Q: What does transition-state theory on HSE06-D3(BJ)//r2SCAN+rVV10 give for the reaction [C2H5O]* + MoCl5 → Cl* + [C2H5O]MoCl4 at a full inhibitor layer of ethanol (bound by EtOH + OH* → C2H5O* + H2O; 3.4 per nm²) on a-WO₃ surface (4.1 OH nm⁻²) representing the native oxide of tungsten (1.46 nm² surface unit cell, gas-phase pressure of 10 Pa) (remark: not checked against measurements; a higher saddle may lie on the way; an unconfirmed saddle; one patch of a glass that a learned potential made; with estimated vibrations)?
A: The log10(r_net / s⁻¹) per site at 250 °C, competing reactions neglected is -12.7, the log10(r_net / s⁻¹) per site at 400 °C, competing reactions neglected is -10.0 and the log10(r_net / s⁻¹) per site at 550 °C, competing reactions neglected is -8.2.

Task: estimate the transition-state theory on r2SCAN+rVV10 result for the reaction MoOCl4 → MoOCl3* + Cl* (with one of the surface's O pulled off it and onto the Mo in the product's settled form) on amorphous HfO2 with 6.7 F per nm² (1.19 nm² cell, gas at 10 Pa) (remark: this method missed its lab check on sticking probabilities; a lower path may exist; an unconfirmed saddle; one patch of a glass that a learned potential made; the product can fall back, so it assumes a further step that takes 1 s; the slab has a lower form; with estimated vibrations).
Answer: log10(r_net / s⁻¹) per site at 150 °C, competing reactions neglected 1.5, log10(r_net / s⁻¹) per site at 250 °C, competing reactions neglected 3.3, log10(r_net / s⁻¹) per site at 350 °C, competing reactions neglected 2.2 and log10(r_net / s⁻¹) per site at 450 °C, competing reactions neglected 0.2

Q: What does transition-state theory on r2SCAN+rVV10 give for the reaction O-H* + Ni(dmap)2 → O-Ni(dmap)* + Hdmap (Ni(dmap)2 = bis(1-dimethylamino-2-propoxo)nickel) at a full inhibitor layer of (dimethylamino)trimethylsilane (bound by SiMe3(NMe2) + H* → SiC3H9* + C2H7N; 2.8 per nm²), less one molecule per cell, on amorphous SiO2 with 4.1 OH per nm² (1.45 nm² cell, gas at 10 Pa) (remark: not checked against measurements; no saddle was found; one patch of a glass that a learned potential made; the products lie above the transition state; the slab has a lower form; with estimated vibrations)?
A: The log10(r_net / s⁻¹) per site at 150 °C, competing reactions neglected is -3.0, the log10(r_net / s⁻¹) per site at 250 °C, competing reactions neglected is -1.4 and the log10(r_net / s⁻¹) per site at 350 °C, competing reactions neglected is -0.3.

Q: What does transition-state theory on rev-vdW-DF2//r2SCAN+rVV10 give for the reaction Ru(chd)(CO)3 → Ru(CO)3* + chd* (Ru(chd)(CO)3 = tricarbonyl(1,3-cyclohexadiene)ruthenium) at a full inhibitor layer of pyridine (bound by pyridine → C5H4N* + ½ H2; 4.7 per nm²) on bare Cu(111) (1.48 nm² cell, gas at 10 Pa) (remark: not checked against measurements; a surface atom is drawn up, over an unknown barrier; from a constrained structure, not a true saddle; the final products' energy is unknown; with estimated vibrations)?
A: The log10(r_net / s⁻¹) per site at 150 °C, competing reactions neglected is -37.2, the log10(r_net / s⁻¹) per site at 250 °C, competing reactions neglected is -30.1 and the log10(r_net / s⁻¹) per site at 350 °C, competing reactions neglected is -25.3.

Q: What does transition-state theory on optB88-vdW//r2SCAN+rVV10 give for the reaction C5H7N2* + H2 → IMe + H* at a full inhibitor layer of 1,3-dimethylimidazol-2-ylidene (bound by IMe → C5H7N2* + ½ H2; 3.4 per nm²) on bare W(110) (1.48 nm² cell, gas at 10 Pa) (remark: r2SCAN+rVV10 missed its lab check on layers' densities and losses; the loss may only thin the layer; the saddle may be that of another motion)?
A: The log10(r_net / s⁻¹) per site at 150 °C, competing reactions neglected is -10.8, the log10(r_net / s⁻¹) per site at 250 °C, competing reactions neglected is -7.0, the log10(r_net / s⁻¹) per site at 350 °C, competing reactions neglected is -4.5 and the log10(r_net / s⁻¹) per site at 450 °C, competing reactions neglected is -2.7.

Task: estimate the transition-state theory on rev-vdW-DF2//r2SCAN+rVV10 result for the reaction [C3H4F3S]* + MoO2Cl2 → Cl* + [C3H4F3S]MoO2Cl* at a full inhibitor layer of CF3C2H4SH (bound by CF3C2H4SH → C3H4SF3* + ½ H2; 5.9 per nm²), less one molecule per cell, on Mo(110) (clean surface) (1.54 nm² surface unit cell, gas-phase pressure of 10 Pa) (remark: not checked against measurements; from a constrained structure, not a true saddle; the reference layer relaxed to a lower form; the separated products may be too high; the top may be a constrained point on the way into the layer; with estimated vibrations).
Answer: log10(r_net / s⁻¹) per site at 250 °C, competing reactions neglected -10.8, log10(r_net / s⁻¹) per site at 400 °C, competing reactions neglected -8.5 and log10(r_net / s⁻¹) per site at 550 °C, competing reactions neglected -7.0

Q: What does transition-state theory on HSE06-D3(BJ)//r2SCAN+rVV10 give for the reaction Mo(PhEt)2 → Mo(PhEt)* + PhEt (Mo(PhEt)2 = bis(ethylbenzene)molybdenum) on amorphous Si3N4 with 4.3 F and 4.3 NH per nm² (1.16 nm² cell, gas at 10 Pa) (remark: r2SCAN+rVV10 missed its lab check on sticking probabilities; a lower path may exist; a structure isn't fully relaxed; an upper limit; crowded by its periodic images; from a constrained structure, not a true saddle; its edge-sharing tetrahedra may be unusually reactive; one patch of a glass that a learned potential made; the slab has a lower form; with estimated vibrations)?
A: The log10(r_net / s⁻¹) per site at 150 °C, competing reactions neglected is -15.6, the log10(r_net / s⁻¹) per site at 250 °C, competing reactions neglected is -13.2, the log10(r_net / s⁻¹) per site at 350 °C, competing reactions neglected is -11.5 and the log10(r_net / s⁻¹) per site at 450 °C, competing reactions neglected is -10.3.

Q: What does transition-state theory on r2SCAN+rVV10 give for the reaction MoCl5 → MoCl5* (in which the surface's O-H bond parts) on GaN(0001) fully covered by OH and H₂O in a 3:1 ratio, one per top Ga site (1.05 nm² surface unit cell, gas-phase pressure of 10 Pa) (remark: this method missed its lab check on sticking probabilities; a lower, reacted state exists; from a constrained structure, not a true saddle; includes a surface proton's move; the polar slab has an unscreened field; the product can fall back, so it assumes a further step that takes 1 s; the slab has a lower form; with estimated vibrations)?
A: The log10(r_net / s⁻¹) per site at 150 °C, competing reactions neglected is -5.0, the log10(r_net / s⁻¹) per site at 250 °C, competing reactions neglected is -4.1, the log10(r_net / s⁻¹) per site at 350 °C, competing reactions neglected is -4.0 and the log10(r_net / s⁻¹) per site at 450 °C, competing reactions neglected is -5.5.

Task: estimate the transition-state theory on optB88-vdW//r2SCAN+rVV10 result for the reaction Ta(NMe2)5 → Ta(NMe2)4* + NMe2* (Ta(NMe2)5 = pentakis(dimethylamido)tantalum) at a full inhibitor layer of aniline (bound by aniline → C6H6N* + ½ H2; 3.9 per nm²) on bare cubic TaN(100), distorted (1.54 nm² surface unit cell, gas-phase pressure of 10 Pa) (remark: not checked against measurements; a structure isn't fully relaxed; from a constrained structure, not a true saddle; its electronic state is in doubt; the final products' energy is unknown; the ideal slab's distortion is peculiar to this cell; with estimated vibrations).
Answer: log10(r_net / s⁻¹) per site at 150 °C, competing reactions neglected -74.5, log10(r_net / s⁻¹) per site at 250 °C, competing reactions neglected -61.3 and log10(r_net / s⁻¹) per site at 350 °C, competing reactions neglected -52.4

Q: What does transition-state theory on r2SCAN+rVV10 give for the reaction [C5H4N]H* + MoO2Cl2 → [C5H4N]MoO2Cl* + HCl at a full inhibitor layer of pyridine (bound by pyridine → C5H4N* + H*; 2.0 per nm²) on OH-terminated a-MoO₃ (4.1 OH/nm²) as a model for molybdenum native oxide (1.46 nm² surface unit cell, gas-phase pressure of 10 Pa) (remark: not checked against measurements; a structure isn't fully relaxed; from a constrained structure, not a true saddle; its electronic state is in doubt; one patch of a glass that a learned potential made; with estimated vibrations)?
A: The log10(r_net / s⁻¹) per site at 250 °C, competing reactions neglected is 0.1, the log10(r_net / s⁻¹) per site at 400 °C, competing reactions neglected is 2.1 and the log10(r_net / s⁻¹) per site at 550 °C, competing reactions neglected is 1.7.

Q: What does transition-state theory on rev-vdW-DF2//r2SCAN+rVV10 give for the reaction Ru(EtCp)2 → C14H17Ru* + H* (by C-H scission, on the surface's metal atoms; Ru(EtCp)2 = bis(ethylcyclopentadienyl)ruthenium) at a full inhibitor layer of aniline (bound by aniline + OH* → C6H6N* + H2O; 3.8 per nm²), less one molecule per cell, on disordered RuO2 layer on Ru(0001), with 3.8 OH per nm² (a model of ruthenium's native oxide) (1.57 nm² cell, gas at 10 Pa) (remark: not checked against measurements; its electronic state is in doubt; one patch of a glass that a learned potential made; other bonds change too; the inhibitors move aside, over an unknown barrier; the product can fall back, so it assumes a further step that takes 1 s; with estimated vibrations)?
A: The log10(r_net / s⁻¹) per site at 150 °C, competing reactions neglected is -10.4, the log10(r_net / s⁻¹) per site at 250 °C, competing reactions neglected is -11.2 and the log10(r_net / s⁻¹) per site at 350 °C, competing reactions neglected is -11.7.

Q: What does transition-state theory on rev-vdW-DF2//r2SCAN+rVV10 give for the reaction MoO2Cl2 → MoO2Cl* + Cl* on hydroxylated hexagonal La₂O₃(0001) (10.0 OH/nm²) (1.20 nm² surface unit cell, gas-phase pressure of 10 Pa) (remark: this method missed its lab check on sticking probabilities; a higher saddle may lie on the way; an unconfirmed saddle; includes a surface proton's move; other bonds change too; the product can fall back, so it assumes a further step that takes 1 s; the product is barely a minimum; the slab has a lower form; the surface has many forms, and lower ones may exist; with estimated vibrations)?
A: The log10(r_net / s⁻¹) per site at 150 °C, competing reactions neglected is -0.4, the log10(r_net / s⁻¹) per site at 250 °C, competing reactions neglected is -0.3, the log10(r_net / s⁻¹) per site at 350 °C, competing reactions neglected is -0.2 and the log10(r_net / s⁻¹) per site at 450 °C, competing reactions neglected is -0.1.

Task: estimate the transition-state theory on r2SCAN+rVV10 result for the reaction Hf(NMe2)4 → Hf(NMe2)3* + NMe2* (Hf(NMe2)4 = tetrakis(dimethylamido)hafnium) at a full inhibitor layer of butanal (bound by butanal → C4H7O* + ½ H2; 5.4 per nm²), less one molecule per cell, on Pt(111) (clean surface) (1.67 nm² surface unit cell, gas-phase pressure of 10 Pa) (remark: not checked against measurements; from a constrained structure, not a true saddle; the final products' energy is unknown; the reference layer relaxed to a lower form; with estimated vibrations).
Answer: log10(r_net / s⁻¹) per site at 150 °C, competing reactions neglected -25.3, log10(r_net / s⁻¹) per site at 250 °C, competing reactions neglected -21.9 and log10(r_net / s⁻¹) per site at 350 °C, competing reactions neglected -19.5

Task: estimate the transition-state theory on r2SCAN+rVV10 result for the reaction C4H9S* → C4H9* + S* at a full inhibitor layer of butanethiol (bound by BuSH → C4H9S* + ½ H2; 5.6 per nm²) on clean TiN (100) facet (1.78 nm² supercell) (remark: this method missed its lab check on layers' densities and losses; the loss may only thin the layer; the product can fall back, so it assumes a further step that takes 1 s; the products may lie far above their lowest places; with estimated vibrations).
Answer: log10(r_net / s⁻¹) per site at 150 °C, competing reactions neglected -23.8

Q: What does transition-state theory on HSE06-D3(BJ)//r2SCAN+rVV10 give for the reaction Ru(cymene)(chd·H)* + H2 → RuH(cymene)* + chd·H2 on AlN(0001), with NH2 on three in four of the top Al atoms and NH3 on the rest, carrying the product of N-H* + Ru(cymene)(chd) → N-Ru(cymene)(chd·H)* (1.00 nm² surface unit cell, gas-phase pressure of 10 Pa) (remark: not checked against measurements; a higher saddle may lie on the way; a lower path may exist; the polar slab has an unscreened field; the precursor's own reaction is doubtful; with estimated vibrations)?
A: The log10(r_net / s⁻¹) per site at 150 °C, competing reactions neglected is -6.7, the log10(r_net / s⁻¹) per site at 250 °C, competing reactions neglected is -4.4, the log10(r_net / s⁻¹) per site at 350 °C, competing reactions neglected is -2.9 and the log10(r_net / s⁻¹) per site at 450 °C, competing reactions neglected is -1.8.

Q: What does transition-state theory on rev-vdW-DF2//r2SCAN+rVV10 give for the reaction O-H* + Ru(tmm)(CO)3 → O-Ru(CO)3(tmm·H)* (Ru(tmm)(CO)3 = tricarbonyl(trimethylenemethane)ruthenium) at a full inhibitor layer of aniline (bound by aniline + OH* → C6H6N* + H2O; 3.6 per nm²), less one molecule per cell, on native oxide of Co metal (wurtzite CoO(0001) model, 5.7 bridging OH groups per nm²) (1.40 nm² surface unit cell, gas-phase pressure of 10 Pa) (remark: not checked against measurements; a higher saddle may lie on the way; an unconfirmed saddle; its electronic state is in doubt; other bonds change too; the product can fall back, so it assumes a further step that takes 1 s; this method nearly closes the oxide's gap; with estimated vibrations)?
A: The log10(r_net / s⁻¹) per site at 150 °C, competing reactions neglected is -15.7, the log10(r_net / s⁻¹) per site at 250 °C, competing reactions neglected is -15.4 and the log10(r_net / s⁻¹) per site at 350 °C, competing reactions neglected is -15.1.

Q: What does transition-state theory on HSE06-D3(BJ)//r2SCAN+rVV10 give for the reaction [C6H6N]* + Ru(EtCp)2 → EtCp* + [C6H6N]Ru(EtCp) (Ru(EtCp)2 = bis(ethylcyclopentadienyl)ruthenium) at a full inhibitor layer of aniline (bound by aniline + OH* → C6H6N* + H2O; 4.9 per nm²) on hydroxylated (0001) face of hexagonal wurtzite ZnO with OH in bridging positions at 5.6 groups per nm² (1.44 nm² surface unit cell, gas-phase pressure of 10 Pa) (remark: not checked against measurements; a surface atom is drawn up, over an unknown barrier; from a constrained structure, not a true saddle; the final products' energy is unknown; the polar slab has an unscreened field; with estimated vibrations)?
A: The log10(r_net / s⁻¹) per site at 150 °C, competing reactions neglected is -65.6, the log10(r_net / s⁻¹) per site at 250 °C, competing reactions neglected is -53.2 and the log10(r_net / s⁻¹) per site at 350 °C, competing reactions neglected is -44.8.

Q: What does transition-state theory on r2SCAN+rVV10 give for the reaction [C4H9S]* + Hf(NMe2)4 → NMe2* + [C4H9S]Hf(NMe2)3 (Hf(NMe2)4 = tetrakis(dimethylamido)hafnium) at a full inhibitor layer of butanethiol (bound by BuSH → C4H9S* + H*; 2.5 per nm²), less one molecule per cell, on clean TiC (100) facet (1.21 nm² surface unit cell, gas-phase pressure of 10 Pa) (remark: not checked against measurements; crowded by its periodic images; from a constrained structure, not a true saddle; the separated products may be too high; with estimated vibrations)?
A: The log10(r_net / s⁻¹) per site at 150 °C, competing reactions neglected is -13.5, the log10(r_net / s⁻¹) per site at 250 °C, competing reactions neglected is -6.9 and the log10(r_net / s⁻¹) per site at 350 °C, competing reactions neglected is -4.0.

Q: What does transition-state theory on r2SCAN+rVV10 give for the reaction Hf(NEtMe)4 → C12H31HfN4* + H* (by C-H scission; Hf(NEtMe)4 = tetrakis(ethylmethylamido)hafnium) on Co(0001) (clean surface) (1.47 nm² surface unit cell, gas-phase pressure of 10 Pa) (remark: this method missed its lab check on sticking probabilities; assumes that the H is carried off; with estimated vibrations)?
A: The log10(r_net / s⁻¹) per site at 150 °C, competing reactions neglected is 4.1, the log10(r_net / s⁻¹) per site at 250 °C, competing reactions neglected is 4.1, the log10(r_net / s⁻¹) per site at 350 °C, competing reactions neglected is 4.0 and the log10(r_net / s⁻¹) per site at 450 °C, competing reactions neglected is 4.0.

Q: What does transition-state theory on rev-vdW-DF2//r2SCAN+rVV10 give for the reaction C4H7O2* + H2 → nPrCOOH + H* at a full inhibitor layer of butanoic acid (bound by nPrCOOH + OH* → C4H7O2* + H2O; 4.5 per nm²) on a-Al₂O₃ with an OH site density of 7.2 sites/nm² (1.11 nm² surface unit cell, gas-phase pressure of 10 Pa) (remark: r2SCAN+rVV10 missed its lab check on layers' densities and losses; a higher saddle may lie on the way; one patch of a glass that a learned potential made; the loss may only thin the layer; the reference surface relaxed to a lower form; the slab has a lower form)?
A: The log10(r_net / s⁻¹) per site at 150 °C, competing reactions neglected is -19.8, the log10(r_net / s⁻¹) per site at 250 °C, competing reactions neglected is -15.5, the log10(r_net / s⁻¹) per site at 350 °C, competing reactions neglected is -12.6 and the log10(r_net / s⁻¹) per site at 450 °C, competing reactions neglected is -10.4.

Q: What does transition-state theory on optB88-vdW//r2SCAN+rVV10 give for the reaction [C5H6O2]H* + HfCpCl3 → [C5H6O2]Hf(C5H5)Cl2* + HCl (HfCpCl3 = trichloro(cyclopentadienyl)hafnium) at a full inhibitor layer of acetylacetone (enol) (bound by Hacac → C5H7O2* + ½ H2; 2.5 per nm²) on Ru(0001) (clean surface) (1.57 nm² surface unit cell, gas-phase pressure of 10 Pa) (remark: not checked against measurements; from a constrained structure, not a true saddle; the products lie above the transition state; with estimated vibrations)?
A: The log10(r_net / s⁻¹) per site at 150 °C, competing reactions neglected is -0.8, the log10(r_net / s⁻¹) per site at 250 °C, competing reactions neglected is -1.0 and the log10(r_net / s⁻¹) per site at 350 °C, competing reactions neglected is -1.2.

Task: estimate the transition-state theory on optB88-vdW//r2SCAN+rVV10 result for the reaction Si-H* + GeCl4 → Si-GeCl3* + HCl on Si₀.₅Ge₀.₅(100)-(2×1) with the dangling bond of each dimer atom saturated by one H (1.22 nm² surface unit cell, gas-phase pressure of 10 Pa) (remark: r2SCAN+rVV10 missed its lab check on sticking probabilities; one random arrangement of the alloy; other bonds change too; with estimated vibrations).
Answer: log10(r_net / s⁻¹) per site at 150 °C, competing reactions neglected -11.9, log10(r_net / s⁻¹) per site at 250 °C, competing reactions neglected -9.6, log10(r_net / s⁻¹) per site at 350 °C, competing reactions neglected -7.9 and log10(r_net / s⁻¹) per site at 450 °C, competing reactions neglected -6.7